First-principles data

CuHf3N4 in Pm-3m by PET-MAD-S 1.6 (machine-learned potential) -> VRH shear modulus G 152.8 GPa, Young's modulus (Voigt–Reuss–Hill average) 386.3 GPa, C11 538.0 GPa, C12 140.3 GPa, C44 128.0 GPa, VRH Poisson's ratio 0.264
Pb3Si5 in Pmm2 by GGA-PBEsol -> ΔEf 0.33 eV per atom